Computed values

PET-OMat-S (machine-learned potential) gives L12 Fe<sub>3</sub>Ge(1 1 1) surface (d<sub>slab</sub> = 4.1 Å) a surface energy of 1.58 J/m².
AM05 predicts that Nb<sub>2</sub>AsP (space group Imm2) has a density of states within about 0.4 eV of the Fermi level of 0.277 states/eV per atom.